First-principles data

| Compound | Symmetry | System | Theory | Remark | Result |
|---|---|---|---|---|---|
| a-InGaZnO (In:Ga:Zn = 1:3:6) | - | Zn atom (with a share of the trapped electrons; neighbours O at 1.90, 2.05 and 2.19 Å; nearest metal Zn at 2.41 Å; 4.21 Å from the defect) at interstitial H (charge -1; as a hydroxyl; nearest metals Zn at 2.6 Å, Zn at 2.6 Å, Zn at 2.6 Å, Ga at 2.6 Å and Zn at 2.8 Å) | HSE06 on r²SCAN geometries | such values missed their lab check; a learned potential made the glass; it may ionize in a larger cell; metals trap two of the electrons, and in HSE06 such forms are almost never as stable as charge +1; includes a lasting rearrangement of the glass | ⁶⁷Zn NMR quadrupolar coupling parameter C_Q -26.7 MHz; electric-field-gradient (EFG) asymmetry η 0.70 |
| tetragonal (P42/nmc) HfO2 with Pr on 12.5% of the cation sites and compensating vacancies on 3.12% of the O sites | - | stress-free, one quasi-random Hf28Pr4O62 cell | HSE06 on r²SCAN+rVV10 geometries | not checked against measurements; the tetragonal cell is distorted, and is tetragonal only on average; 4f levels left out | computed energy band gap (counting any defect levels) 5.77 eV |
| ordered Hf₀.₅Zr₀.₅O₂ | Pc | pair made of the O vacancy and a substitutional Ta impurity at the Hf site, polar orthorhombic phase, Hf and Zr in alternate (001) planes, charge -2, spin 1/2, on the O site with 1 Hf and 2 Zr at a mean 2.11 Å, about C1 symmetry, nucleus: Zr with 6 O at 2.03 to 2.31 Å, 3.06 Å from the atom with the most spin | r²SCAN on HSE06 geometries | hardly checked against measurements for such a metal; the isotropic part lacks core polarization; in a test radical the isotropic part was over 25% off the all-electron value | Zr-91 spin-dipolar hyperfine constant A_dip (A∥ = A_iso + 2A_dip) -6.81 MHz |
| detachment of acac from SiH in SiHOC(CH₃)(CHC(CH₃)(O))* on Ru(101̄1), with both fragments remaining adsorbed | - | acac: acetylacetonate | RPBE//rev-vdW-DF2 | - | forward barrier Ea,fwd, referenced to the adsorbed reactant 0.52 eV |
| SiO₂/4H-SiC structure (polar faces) after nitridation | - | O atom (bonded to 1 C at 1.42 Å and 1 Si at 1.62 Å with an angle of 138°; 3.0 Å from the defect's centre; 0.6 Å into the amorphous SiO2 from the interface at the C face (000-1) of 4H-SiC) at interstitial H (charge +1; 0.2 Å into the amorphous SiO2 from the interface at the C face (000-1) of 4H-SiC) in a stack | HSE06 | one small model of the interface | ground-state intrinsic atomic orbital charge q_IAO of O -0.67 e |
| bare Ir(111) surface | - | band of the Mo-Cl stretch of Cl bonded to Mo (one mode per cell) at the reacting site after the step MoO2Cl2 → MoOCl2* + O*, lateral cell size 1.0 nm² | r²SCAN+rVV10 | not checked against measurements; the product may have lower forms | IR intensity per cell with the field normal to the surface 39 km/mol |
| Ag-for-Ni substitution in amorphous Ni₅₀Ta₅₀ | - | unweighted average over sites | RPBE on r²SCAN geometries | not checked against measurements; a learned potential made the glass; only 2 sites gave a value; sites were chosen for an easy hop of the host's atom | solute–vacancy binding energy for an adjacent Ni vacancy (positive = attraction) 0.23 eV; barrier to jump into a neighbouring Ni vacancy 1.26 eV |
| amorphous indium gallium oxide with an atomic In:Ga ratio of 2:1 | - | Ga atom (bonded to 5 O at 1.90 to 2.10 Å), pristine, quenched model 5 | r2SCAN | such values missed their lab check; a learned potential made the glass | ⁷¹Ga quadrupolar coupling constant C_Q 10.7 MHz; electric-field-gradient (EFG) asymmetry η 0.72 |
| interfacial diffusion of Ru at the Cu(111)/β-Si₃N₄(0001) coincidence interface | - | lattices matched 9:1 by surface cells, in-plane rotation 0°, Si₃N₄ lattice strained to fit by -0.3% and -0.3% | r2SCAN | this method missed its lab check; an idealized interface | E_seg relative to the most stable bulk Cu site (negative = bound) -0.43 eV |
| V2AlC | P63/mmc | Rh on C's site | optB86b-vdW on r²SCAN geometries | not checked against measurements | dissolution energy of Rh with bulk Rh and diamond as reference states 5.14 eV |
| m-O₂Zr | - | pair made of a substitutional Si impurity at the Zr site and a substitutional Al impurity at the Zr site, charge 0, spin 1/2, about C1 symmetry, nucleus: Zr with 7 O at 2.04 to 2.36 Å, 2.16 Å from the atom with the most spin | HSE06 | a lower, rearranged state exists; the isotropic part is numerically unsure by about 3 MHz; the isotropic part lacks core polarization | isotropic component of the ⁹¹Zr hyperfine tensor 8.29 MHz |
| reaction MoH2Cp2(g) + 13 O2(g) → Mo(s) + 10 CO2(g) + 6 H2O(g) | - | - | rev-vdW-DF2 | this method missed its lab check, putting depositions too far uphill | E_elec(products) − E_elec(reactants) -55.02 eV; Gibbs free energy of reaction at 200 °C and 1 bar partial pressure of each gas -55.65 eV; Gibbs free energy of reaction at 300 °C and 1 bar partial pressure of each gas -55.89 eV; Gibbs free energy of reaction at 400 °C and 1 bar partial pressure of each gas -56.14 eV |
| gas-phase dissociative ionization e⁻ + MoCl2(NCMe)2 → MoCl(NCMe)2⁺ (rearranged) + Cl + 2 e⁻ | - | NCMe: acetonitrile | B2GP-PLYP-D3(BJ)//ωB97X-D3(BJ) | not checked against measurements | thermochemical threshold at 0 K 9.66 eV |
| bare Co(0001) | - | ordered monolayer of the carboxylic acid C8H8O2 (R-COOH → RCOO* + ½ H2, R = benzyl) | r²SCAN+rVV10 on rev-vdW-DF2 geometries | this kind of calculation missed its lab check | coverage Γ of lowest E per molecule (tested at 3.17, 3.81 and 4.76) 3.81 molecules/nm² |
| amorphous indium zinc oxide with an atomic In:Zn ratio of 1:3 | - | O atom (neighbours Zn at 1.93 Å (which has 4 O), Zn at 1.94 Å (4 O), Zn at 1.94 Å (4 O), In at 2.26 Å (6 O)), defect-free, melt-quenched sample 5, broadened by 1 eV, energy scale aligned to the experimental peak of ZnO | r²SCAN with half a core hole | not checked against measurements; a learned potential made the glass | O K-edge absorption cross section at the 1st of 3 peaks 0.79 Mb; oxygen K-edge photoabsorption cross section at peak 2 of 3 1.07 Mb; O K-edge XANES intensity at the top of peak 3 of 3 (as a cross section) 0.67 Mb |
| hexagonal La₂O₃ | - | pair made of a substitutional Y impurity at the La site and a substitutional Hf impurity at the La site, charge state 0, total spin 1/2, approximate point group C1 | HSE06 | - | combined contribution of all hafnium atoms to the net spin magnetisation 0.00 electrons; combined contribution of all lanthanum atoms to the net spin magnetisation 0.48 electrons; combined contribution of all oxygen atoms to the net spin magnetisation 0.45 electrons; combined contribution of all yttrium atoms to the net spin magnetisation 0.07 electrons |
| Si₂Ta | P6₂22 | Ca diffusion via vacancies, Si-substitutional, in a pair with V_Si, rich limits at Δμi = 0 or zero vacancy formation energy, whichever is reached first, without other compounds | RPBE on r²SCAN geometries | the same calculation in r2SCAN missed its lab check; diffusion in real samples may be far faster | diffusion activation energy at the equilibrium vacancy concentration under Ta-rich conditions 1.75 eV; diffusion activation energy at the equilibrium vacancy concentration under Si-rich conditions 2.42 eV |
| baddeleyite-type HfO₂ | - | pair made of a substitutional Zr impurity at the Hf site and a substitutional Ti impurity at the Hf site, charge -1, spin 1/2, about C1 symmetry, nucleus: Zr with 7 O at 2.03 to 2.29 Å, part of the defect, 3.85 Å from the atom with the most spin | r²SCAN on HSE06 geometries | not checked against measurements | ⁹¹Zr quadrupole coupling constant CQ -29.0 MHz |
| the gas-phase protolysis Ga(CH3)(OH)2 + H2O → Ga(OH)3 + CH4 | - | - | ωB97X-D3(BJ) | - | newly formed Ga–O bond distance in product 1 1.78 Å; Mayer bond index for the Ga-O bond formed in the first product 1.16; net atomic charge of Ga in the first product by Hirshfeld partitioning 0.69 e; new H–C bond length in the second product 1.10 Å; Mayer bond order of the second product's new hydrogen–carbon bond 1.00 |
| the gas-phase ligand exchange SnH3(CH3) + AlH3 → SnH4 + AlH2(CH3) | - | - | transition-state theory with Eckart tunneling on ωB97M-V//ωB97X-D3(BJ) | not checked against measurements | common logarithm of the high-pressure limiting rate coefficient in cm³ molecule⁻¹ s⁻¹ at 100 °C -19.9; common logarithm of the high-pressure limiting rate coefficient in cm³ molecule⁻¹ s⁻¹ at 200 °C -18.4; common logarithm of the high-pressure limiting rate coefficient in cm³ molecule⁻¹ s⁻¹ at 300 °C -17.5; common logarithm of the high-pressure limiting rate coefficient in cm³ molecule⁻¹ s⁻¹ at 400 °C -16.8 |
| Ir/ML-MoS₂ (single adatom) at 1.5% biaxial tension | - | - | r²SCAN+rVV10 | this method missed its lab check on metal adatoms | E_ads (vs. isolated atom, negative = bound) -3.280 eV |
| h-BN | P6₃/mmc | pair made of the B vacancy and a substitutional Si impurity at the B site, at the measured lattice, charge -1, spin 1/2, about C1 symmetry, nucleus: N with 3 B at 1.43 to 1.47 Å, 2.43 Å from the atom with the most spin | PBEsol on HSE06 geometries | - | ¹⁴N isotropic hyperfine coupling constant 9.71 MHz; ¹⁴N dipolar HFCC A_dip (A∥ = A_iso + 2A_dip) 1.73 MHz; e²Qq/h (¹⁴N) 0.00 MHz; net spin within the atom's Voronoi cell 0.028 electrons |
| outward diffusion of H at the N-terminated ε-TaN(101̄1) surface | - | absorbed H (up to 2.15 Å deep) to adsorbed, each in its lowest-energy site, 1.2 atoms/nm², over-barrier hopping only | r²SCAN+rVV10 + harmonic transition-state theory on rescaled rev-vdW-DF2 geometries and vibrations | not checked against measurements | log₁₀[k(200 °C)/s⁻¹] 12.8; log₁₀[k(300 °C)/s⁻¹] 12.9; log₁₀[k(400 °C)/s⁻¹] 13.0 |
| Al₇BN₈ | Cm | Zn at an interstitial site, ordered alloy | r²SCAN with HSE06 band edges | a lower state may be missing; the guest may have taken a host atom's site; a further charge may be stable | lowest value of q among the stable charge states 0.00 e |